First-principles data

formula, case, functional, remark, Ir-O bond length in the transition state (breaking bond) [Å], magnitude of the TS imaginary frequency with the slab atoms held fixed [cm^-1], Bader charge on the adsorbate in the transition state (net) [e], ZPE correction to the forward barrier [eV]
Ir(C₂H₄)₂(acac)(a) → Ir(C₂H₄)₂(a) + acac(a) on iridium(111), acac: acetylacetonate, rev-vdW-DF2, it probably has a faster way to split; DFT didn't follow the whole path, 2.61, 35, -0.27, -0.06